With r2SCAN+rVV10, we obtain for SiH₃ adsorbed on H-terminated Si(111), with one H on each top Si atom (coverage 0.87 per nm², intact) (remark: at best metastable, as a reacted form is lower in r2SCAN+rVV10) a shortest non-bonded adsorbate Si to surface H distance of 2.71 Å and a largest change in silicon-hydrogen bond length on adsorption of 0.003 Å.